We ran DFT-r2SCAN on TiWZn4 (P4/mmm) and found that its phonon-induced electrical resistivity in the c direction at room temperature is 36.56 μΩ·cm, its total EPC strength λ is 0.227 and its electronic mean free path ℓ at room temperature is 12.77 nm.
When HfTi2 (P-6m2) is calculated with DFT-PBEsol (remark: doubtful: two programs disagree under PBEsol), the phonon-induced electrical resistivity in the c direction at room temperature is 50.85 μΩ·cm.
We ran DFT-PBEsol on Ba2CuZnGe2 (P-6m2) (remark: doubtful) and found that its phonon-induced electrical resistivity in the c direction at room temperature is 1023 μΩ·cm and its electronic mean free path ℓ at room temperature is 7.038 nm.
When La2CuO2 (I4/mmm) (on the lattice of La2ZnO2) is calculated with DFT-PBEsol, the phonon-induced electrical resistivity in the c direction at room temperature is 802.6 μΩ·cm and the total EPC strength λ is 0.583.
We ran DFT-PBEsol on CaZrB4 (P6/mmm) (remark: doubtful: two programs disagree under PBEsol) and found that its phonon-induced electrical resistivity in the c direction at room temperature is 20.31 μΩ·cm.
When Ta3Zr2CN4 (P3m1) (on the lattice of Ta3Nb2CN4) is calculated with DFT-r2SCAN (remark: doubtful), the phonon-induced electrical resistivity in the c direction at room temperature is 404.8 μΩ·cm.
We ran DFT-r2SCAN on YScZnAg (P4mm) and found that its phonon-induced electrical resistivity in the c direction at room temperature is 77.76 μΩ·cm.
When Zr4SnC2Se (P-6m2) is calculated with DFT-PBEsol (remark: doubtful), the phonon-induced electrical resistivity in the c direction at room temperature is 53.69 μΩ·cm.
In the lab, Au (fcc, Fm-3m) shows a resistivity of 2.2 μΩ cm (293 K). We ran DFT-r2SCAN on 2H-Au (started as hcp) and found that its phonon-induced electrical resistivity in the c direction at room temperature is 3.680 μΩ·cm and its electronic mean free path ℓ at room temperature is 26.35 nm.
We ran DFT-PBEsol on Ca2PdAuP2 (P-6m2) (remark: doubtful) and found that its phonon-induced electrical resistivity in the c direction at room temperature is 1355 μΩ·cm.